First-principles data

Hf3TiN4 (#65) by DFT (PBEsol) => density of states within about 0.2 eV of the Fermi energy 0.373 states/eV per atom, isotropic shear modulus μ (Hill approximation) 172.0 GPa, Hill-averaged Young's modulus 428.2 GPa, ν_VRH 0.245, longitudinal sound velocity vl (polycrystalline) 6.480 km s⁻¹, polycrystalline shear wave velocity 3.766 km s⁻¹
Fe2SiP (#26), alternating spin-up and spin-down (001) planes by r2SCAN meta-GGA => density of states within about 0.2 eV of the Fermi energy 0.554 states/eV per atom, maximum local spin moment 1.265 μB
TiTaNi4 (F-43m) by DFT (PBEsol) => density of states within about 0.2 eV of the Fermi energy 1.426 states/eV per atom, maximum local spin moment 0.009 μB
RuPt2Te6 (#12) by DFT-LDA => density of states within about 0.2 eV of the Fermi energy 0.456 states/eV per atom
Ti2RuCu (#99) by LAK => density of states within about 0.2 eV of the Fermi energy 0.835 states/eV per atom, mean Fermi velocity ⟨vF⟩ 2.875 10⁵ m/s
Sr2PbO3 (#71) by DFT-LDA => density of states within about 0.2 eV of the Fermi energy 0.152 states/eV per atom
Ag3Ga3S2Se4, ultrathin sheet, same cell size and shape as In3Ga3S2Se4 by DFT (PBEsol) => density of states within about 0.2 eV of the Fermi energy 0.266 states/eV per atom
HfVS4, ultrathin sheet by DFT (PBE) => density of states within about 0.2 eV of the Fermi energy 0.675 states/eV per atom, maximum local spin moment 0.000 μB, spin polarization around the Fermi energy 85.29 %